## process HF + SiH(OH)2(GeH3) → SiF(OH)2(GeH3) + H2 in the aqueous phase, undissociated molecules at 1 mol/L in pure water, no explicit solvent
PBE0-D3(BJ)/SMD//B3LYP-D4 results
remark: checked against only a few measurements; the continuum hydrates HF too weakly
ΔG_rxn at 25 °C: -116.8 kJ/mol